First-principles data

[r2SCAN] copper mercury indium telluride (CuHg₂InTe₄) (Cm, #8), biaxially strained by +3.6% in the (010) plane, cell otherwise fixed: energy relative to the unstrained cell = 24.13 meV/atom, mean in-plane stress, positive in tension = 3.010 GPa
[GFN1-xTB (tight binding)] SnSi3 (Pmmn), -1.5% biaxial strain in the (010) plane: energy relative to the unstrained cell = 4.679 meV/atom, mean in-plane stress, positive in tension = -2.040 GPa
[MACE-MPA-0 (machine-learned potential)] gray tin (Sn), (001) plane strained biaxially by -2.4%: energy relative to the unstrained cell = 5.583 meV/atom, mean in-plane stress, positive in tension = -1.051 GPa
[r2SCAN] In3Ga3Sb2P4 (Cm), +0.8% biaxial strain in the (001) plane: energy relative to the unstrained cell = 1.197 meV/atom, mean in-plane stress, positive in tension = 0.927 GPa
[r2SCAN] wurtzite MgSe (P6₃mc, #186), (112̄0) plane strained biaxially by +3.6%: energy relative to the unstrained cell = 16.45 meV/atom, mean in-plane stress, positive in tension = 2.852 GPa
[r2SCAN] As1 B1 Si2 (I4̄2d, #122), (001) plane strained biaxially by +0.75%: energy relative to the unstrained cell = 1.326 meV/atom, mean in-plane stress, positive in tension = 1.741 GPa
[non-SCC DFTB (tight binding)] w-BN, uniaxially strained by -4.5% along [112̄0]: energy relative to the unstrained cell = 31.65 meV/atom, uniaxial stress, positive in tension = -37.76 GPa
[r2SCAN] CdIn2S4 (I-42m), +1.5% shear strain between [001] and [100]: energy relative to the unstrained cell = 0.386 meV/atom, shear stress = 0.319 GPa
[HSE06] InBSb2 (P-4m2), +2% uniaxial strain along [100], other dimensions held: energy relative to the unstrained cell = 3.581 meV/atom, uniaxial stress, positive in tension = 2.197 GPa
[LDA] InGaNAs (R3m), -3% biaxial strain in the (0001) plane, other dimensions held: energy relative to the unstrained cell = 21.96 meV/atom, mean in-plane stress, positive in tension = -6.666 GPa
[PBEsol] orthorhombic Cu₂ZnSiS₄, uniaxially strained by +1.5% along [001]: energy relative to the unstrained cell = 1.832 meV/atom, uniaxial stress, positive in tension = 2.222 GPa
[PBEsol] SnGeSeTe (R3m), +1.5% biaxial strain in the (0001) plane: energy relative to the unstrained cell = 3.153 meV/atom, mean in-plane stress, positive in tension = 1.258 GPa
[AM05] Al1 As1 B2 P2 (I4̄m2, #119), (001) plane strained biaxially by +1%: energy relative to the unstrained cell = 2.188 meV/atom, mean in-plane stress, positive in tension = 2.307 GPa
[LDA] Rh-Pt-Zn compound RhPt₂Zn (Cmmm, #65), (001) plane strained biaxially by -1.5% (remark: doubtful): energy relative to the unstrained cell = 9.728 meV/atom
[rVV10] CdI2-type SiS₂ (P3̄m1, #164), [112̄0] axis strained by +1%, remaining dimensions unchanged: energy relative to the unstrained cell = 1.052 meV/atom, uniaxial stress, positive in tension = 1.778 GPa
[PBEsol] Ti-Au compound TiAu₄ (I4/m, #87), biaxially strained by +2.4% in the (110) plane, cell otherwise fixed: energy relative to the unstrained cell = 21.21 meV/atom, mean in-plane stress, positive in tension = 7.965 GPa
[PBEsol] As2 Cd1 P2 Sn2 Zn1 (C2, #5), uniaxially strained by +1% along [001]: energy relative to the unstrained cell = 0.416 meV/atom, uniaxial stress, positive in tension = 0.539 GPa
[BEEF-vdW] Ba2Y2O5 (C2/m), -4.5% uniaxial strain along [100], other dimensions held: energy relative to the unstrained cell = 18.25 meV/atom, uniaxial stress, positive in tension = -7.251 GPa
[LDA] indium oxide (InO) (I4/mmm, #139), (001) plane strained biaxially by -1%: energy relative to the unstrained cell = 2.372 meV/atom, mean in-plane stress, positive in tension = -1.968 GPa
[PBEsol] Zn3S2Te (I-4m2), -1.5% uniaxial strain along [001], other dimensions held: energy relative to the unstrained cell = 1.583 meV/atom, uniaxial stress, positive in tension = -1.348 GPa
[PBEsol] ScAl2N3 (P-6m2), +1.5% uniaxial strain along [1-100]: energy relative to the unstrained cell = 1.203 meV/atom, uniaxial stress, positive in tension = 2.453 GPa
[PET-MAD-S 1.6 (machine-learned potential)] ordered Mg₀.₂Zn₀.₈Se (I4̄m2, #119), (001) plane strained biaxially by -3%: energy relative to the unstrained cell = 10.39 meV/atom, mean in-plane stress, positive in tension = -2.443 GPa
[r2SCAN] half-Heusler TiPtGe (F-43m), +1.5% biaxial strain in the (110) plane: energy relative to the unstrained cell = 6.583 meV/atom, mean in-plane stress, positive in tension = 4.043 GPa
[PBEsol] Bi1 O1 Se1 (I4/mmm, #139), uniaxially strained by -1% along [001]: energy relative to the unstrained cell = 0.704 meV/atom, uniaxial stress, positive in tension = -0.983 GPa
[PBEsol] beta-HfMo₂O₈, [100] axis strained by +3%, remaining dimensions unchanged: energy relative to the unstrained cell = 6.793 meV/atom, uniaxial stress, positive in tension = 5.518 GPa
[CHGNet 0.3.0 (machine-learned potential)] HgIn4Sb4S (R3m), +2% uniaxial strain along [1-100]: energy relative to the unstrained cell = -0.487 meV/atom, uniaxial stress, positive in tension = 0.118 GPa
[optB88-vdW] F2 O6 P2 Ti1 (P3̄m1, #164), (0001) plane strained biaxially by +0.75% (remark: doubtful: it relaxed to a cell whose proportions differ from the given one's by over 8%): energy relative to the unstrained cell = 0.999 meV/atom, mean in-plane stress, positive in tension = 1.752 GPa
[LDA] Ga3 In1 P2 Sb2 (P4̄m2, #115), (001) plane strained biaxially by -1%: energy relative to the unstrained cell = 1.632 meV/atom, mean in-plane stress, positive in tension = -1.050 GPa
[PET-OMat-S (machine-learned potential)] In3GaP3Sb (R3m), -1.5% uniaxial strain along [1-100]: energy relative to the unstrained cell = 1.502 meV/atom, uniaxial stress, positive in tension = -1.180 GPa
[mBEEF] Sr-Mg-Al compound SrMgAl₄ (P6/mmm, #191), uniaxially strained by -1% along [112̄0] (remark: doubtful: the k-mesh, or the interpolation on it, may be too coarse): energy relative to the unstrained cell = 0.034 meV/atom, uniaxial stress, positive in tension = -0.498 GPa
[MACE-MPA-0+D3(BJ) (machine-learned potential)] As2 Se3 (C2/m, #12), uniaxially strained by -1.5% along [010]: energy relative to the unstrained cell = 1.066 meV/atom, uniaxial stress, positive in tension = -0.942 GPa
[PET-OMat-S (machine-learned potential)] beryllium zinc selenide (Be₂ZnSe₃) (Cc, #9), (001) plane strained biaxially by +2.4%: energy relative to the unstrained cell = 10.36 meV/atom, mean in-plane stress, positive in tension = 3.436 GPa